{"compound": "Hf4MgGaN2", "space_group": "P-6m2", "method": "mBEEF", "density of states within about 0.2 eV of the Fermi energy [states/eV per atom]": 0.394}